Task: estimate the PBE result for HfTi6C7 in R-3m (-1.5% biaxial strain in the (0001) plane).
Answer: lattice constant a 3.057 Å, lattice constant c 53.49 Å, density 6.328 g/cm³, mean distance to the nearest neighbour 2.170 Å, shortest distance from Ti to its first shell of neighbours 2.164 Å and longest distance from Ti to its first shell of neighbours 2.165 Å

Task: estimate the PBEsol result for WTi3C4 in R-3m (-2% biaxial strain in the (0001) plane).
Answer: lattice constant a 2.979 Å, lattice constant c 30.31 Å, density 8.030 g/cm³, mean distance to the nearest neighbour 2.129 Å, shortest distance from C to its first shell of neighbours 2.117 Å and longest distance from C to its first shell of neighbours 2.143 Å

Task: estimate the PBE+D3(BJ) result for HfTiS4 in P2/m.
Answer: lattice constant a 5.636 Å, lattice constant b 3.492 Å, lattice constant c 6.038 Å, density 4.955 g/cm³, mean distance to the nearest neighbour 2.449 Å and β of the conventional cell 90.04 °

Task: estimate the PBE result for HfZr2N3 in P-3m1.
Answer: lattice constant a 3.233 Å, lattice constant c 7.941 Å, density 9.307 g/cm³, mean distance to the nearest neighbour 2.271 Å, shortest distance from Zr to its first shell of neighbours 2.286 Å and longest distance from Zr to its first shell of neighbours 2.324 Å

Q: What does PBE give for ZrTa4C5 in R-3m?
A: The lattice constant a is 3.195 Å, the lattice constant c is 39.18 Å, the density is 12.59 g/cm³, the mean distance to the nearest neighbour is 2.249 Å, the shortest distance from Ta to its first shell of neighbours is 2.239 Å and the longest distance from Ta to its first shell of neighbours is 2.254 Å.

Task: estimate the r²SCAN result for PbSiCTe in R3m (at 2 GPa).
Answer: lattice constant a 3.781 Å, lattice constant c 24.63 Å, density 6.124 g/cm³ and mean distance to the nearest neighbour 2.121 Å

Q: What does PBEsol give for Li6S2HCl in C2?
A: The lattice constant a is 6.692 Å, the lattice constant b is 5.796 Å, the lattice constant c is 8.917 Å, the density is 1.385 g/cm³ and the β of the conventional cell is 99.69 °.

Q: What does PBEsol give for MnCoNi6 in Pmm2 (+1% uniaxial strain along [010])?
A: The lattice constant a is 4.002 Å, the lattice constant b is 4.985 Å, the lattice constant c is 4.271 Å, the density is 9.084 g/cm³, the mean distance to the nearest neighbour is 2.449 Å and the shortest distance from Ni to its first shell of neighbours is 2.434 Å.

Q: What does PBE give for Nb4Ni3P8 in P-4m2?
A: The lattice constant a is 3.502 Å, the lattice constant c is 17.25 Å, the density is 6.244 g/cm³ and the mean distance to the nearest neighbour is 2.399 Å.

Task: estimate the PBE result for ZrGeSi in Fdd2 (at 1.5 GPa).
Answer: lattice constant a 5.171 Å, lattice constant b 9.073 Å, lattice constant c 8.808 Å, density 6.170 g/cm³, mean distance to the nearest neighbour 2.695 Å and mean distance from the Zr site to its 10 nearest neighbours 2.869 Å

Task: estimate the PBEsol result for La2YLuO6 in P3m1 (-1% biaxial strain in the (0001) plane).
Answer: lattice constant a 3.724 Å, lattice constant c 11.83 Å, density 7.457 g/cm³, mean distance to the nearest neighbour 2.302 Å, shortest distance from Lu to its first shell of neighbours 2.179 Å and longest distance from Lu to its first shell of neighbours 2.203 Å

Q: What does rev-vdW-DF2 give for 1T-TaSe2 in P-3m1 (-2% biaxial strain in the (0001) plane)?
A: The lattice constant a is 3.400 Å, the lattice constant c is 6.354 Å, the density is 8.848 g/cm³, the mean distance to the nearest neighbour is 2.595 Å, the shortest distance from Ta to its first shell of neighbours is 2.595 Å and the longest distance from Ta to its first shell of neighbours is 2.595 Å.
In experiments on unstrained TaSe2 (1T, P-3m1), a = 3.477, c = 6.272 Å and the density is 8.569 g/cm³.